DFT results

When orthorhombic ZrAuSn in Pnma is calculated with TM, the volume per atom is 20 Å3/atom.
We ran rVV10 on monoclinic ordered SrPb2I5.5Br0.5 in Pm and found that its a-axis length is 8.050 Å, its length of lattice vector b is 4.654 Å, its lattice constant c is 20.75 Å, its D_calc is 5.342 g/cc, its average nearest-neighbour interatomic distance is 3.245 Å and its β angle of the conventional unit cell is 97.35 °.
When wurtz-stannite AgCd2GaS4 ((001) in-plane biaxial strain of -4.5%, no out-of-plane cell relaxation) is calculated with PBEsol+D3(BJ), the average electron effective mass is 0.14 m₀.
We ran GGA-PBEsol on In4PAsSb2 in P-4m2 and found that its volume per atom is 31 Å3/atom.